DFT results

- TlSe(101) surface (space group I4/mcm), t<sub>film</sub> = 10.3 Å: SCAN (remark: doubtful: it includes the strain energy of another functional's geometry) γ<sub>surf</sub> 0.3 J/m2
- In3PAsSb (space group Imm2), (100) surface, 8.7 Å film: r2SCAN γ<sub>surf</sub> 0.5 J/m2
- BiSb(11-20) surface (space group R3m), t<sub>film</sub> = 8.9 Å: PBE (remark: doubtful: it includes the strain energy of another functional's geometry) γ<sub>surf</sub> 0.3 J/m2
- MnFe<sub>2</sub>Co(010) surface (space group Imm2), t<sub>film</sub> = 6.0 Å: PBE γ<sub>surf</sub> 2.4 J/m2
- MnP-type NiGe(010) surface, t<sub>film</sub> = 3.4 Å: LDA γ<sub>surf</sub> 1.6 J/m2
- beta-Ge<sub>3</sub>N<sub>4</sub>(0001) surface (space group P6<sub>3</sub>/m), t<sub>film</sub> = 4.7 Å: PBEsol+D3(BJ) (remark: doubtful: it includes the strain energy of another functional's geometry) γ<sub>surf</sub> 2.4 J/m2
- B11 TiAg (space group P4/nmm), (110) surface, 6.1 Å film: PBEsol γ<sub>surf</sub> 1.8 J/m2
- PdSn<sub>4</sub>(110) surface (space group Ccce), t<sub>film</sub> = 11.2 Å: PBEsol γ<sub>surf</sub> 0.7 J/m2
- TaWSi<sub>4</sub>(010) surface (space group Cmmm), t<sub>film</sub> = 8.0 Å: optB86b-vdW (remark: doubtful: it includes the strain energy of another functional's geometry) γ<sub>surf</sub> 2.4 J/m2
- TaGe<sub>2</sub>(0001) surface (space group P6<sub>2</sub>22), t<sub>film</sub> = 9.0 Å: PET-OMAD-S (machine-learned potential) (remark: doubtful) γ<sub>surf</sub> 1.7 J/m2
- Pb2ZrTiO6 (space group Amm2), (010) surface, 12.0 Å film: LDA (remark: doubtful: it includes the strain energy of another functional's geometry) γ<sub>surf</sub> 1.0 J/m2
- δ-AuSn(10-10) surface, t<sub>film</sub> = 7.6 Å: PBE γ<sub>surf</sub> 0.5 J/m2
- Ga2Al3 (space group C2/m), (010) surface, 10.3 Å film: SevenNet-l3i5 (machine-learned potential) γ<sub>surf</sub> 0.5 J/m2
- beta-Si<sub>3</sub>N<sub>4</sub>(0001) surface, t<sub>film</sub> = 4.4 Å: MACE-MPA-0 (machine-learned potential) γ<sub>surf</sub> 2.6 J/m2; vs experiment: Si3N4 (phase not stated): mean surface energy = 1.8 J/m² (powder, clean, not oxidised)
- ThGe2 (space group Cmmm), (100) surface, 8.0 Å film: SevenNet-l3i5 (machine-learned potential) γ<sub>surf</sub> 0.9 J/m2
- cuprite (Cu<sub>2</sub>O), (111)-oriented surface, t<sub>film</sub> = 4.9 Å: r2SCAN γ<sub>surf</sub> 1.0 J/m2
- hexagonal WC(11-20) surface (space group P-6m2), t<sub>film</sub> = 5.8 Å: PBE γ<sub>surf</sub> 3.8 J/m2; vs experiment: WC (P-6m2): mean surface energy = 2.8 J/m²
- ordered In<sub>0.2</sub>Ga<sub>0.4</sub>Al<sub>0.4</sub>Sb(11-20) surface (space group R3m), t<sub>film</sub> = 6.7 Å: MACE-MPA-0+D3(BJ) (machine-learned potential) γ<sub>surf</sub> 0.6 J/m2
- TaFeP(001) surface (space group Pnma), t<sub>film</sub> = 10.3 Å: PBEsol (remark: doubtful) γ<sub>surf</sub> 3.3 J/m2
- MnRuP<sub>2</sub>(010) surface (space group Pmc2<sub>1</sub>), t<sub>film</sub> = 18.3 Å: PBE γ<sub>surf</sub> 2.3 J/m2
- VN(11-20) surface (space group P6<sub>3</sub>/mmc), t<sub>film</sub> = 4.1 Å: PBE γ<sub>surf</sub> 2.8 J/m2
- W(111) surface (space group Im-3m), t<sub>film</sub> = 4.6 Å: MEAM (force field) γ<sub>surf</sub> 4.1 J/m2; vs experiment: W (Im-3m): mean surface energy = 2.9 J/m² (crystal-vapor)
- Ta2NbRu3 (space group P4/mmm), (110) surface, 8.7 Å film: PW91 (remark: doubtful: it includes the strain energy of another functional's geometry) γ<sub>surf</sub> 2.3 J/m2
- Ni<sub>2</sub>O<sub>3</sub>(0001) surface (space group R-3c), t<sub>film</sub> = 6.6 Å: PBE γ<sub>surf</sub> 0.8 J/m2
- Au(111) surface (space group Im-3m), t<sub>film</sub> = 13.1 Å: PBE (remark: doubtful: it includes the strain energy of another functional's geometry) γ<sub>surf</sub> 1.4 J/m2; vs experiment: Au (Fm-3m): mean surface energy = 1.39 J/m² (at melting point)
- LaYO<sub>3</sub>(010) surface (space group P2<sub>1</sub>/m), t<sub>film</sub> = 5.6 Å: r2SCAN (remark: doubtful: it includes the strain energy of another functional's geometry) γ<sub>surf</sub> 1.3 J/m2
- Si<sub>2</sub>CGe(100) surface (space group Pmn2<sub>1</sub>), t<sub>film</sub> = 10.1 Å: revPBE (remark: doubtful: it includes the strain energy of another functional's geometry) γ<sub>surf</sub> 0.8 J/m2
- chalcopyrite MgSnAs<sub>2</sub>(110) surface (space group I-42d), t<sub>film</sub> = 8.7 Å: PET-OMat-S+D3(BJ) (machine-learned potential) γ<sub>surf</sub> 0.7 J/m2
- ordered Ga<sub>0.5</sub>Al<sub>0.5</sub>P(11-20) surface (space group R3m), t<sub>film</sub> = 11.7 Å: LAK (remark: doubtful: it includes the strain energy of another functional's geometry) γ<sub>surf</sub> 1.0 J/m2
- Na2TaNbO6 (space group R-3), (11-20) surface, 8.2 Å film: PBEsol γ<sub>surf</sub> 1.2 J/m2
- ordered Mg<sub>0.5</sub>Cd<sub>0.25</sub>Hg<sub>0.25</sub>Te(010) surface (space group Cm), t<sub>film</sub> = 9.3 Å: PBE γ<sub>surf</sub> 0.2 J/m2
- Al<sub>2</sub>Ru(110) surface (space group Fm-3m), t<sub>film</sub> = 8.2 Å: optB88-vdW (remark: doubtful: it includes the strain energy of another functional's geometry) γ<sub>surf</sub> 1.6 J/m2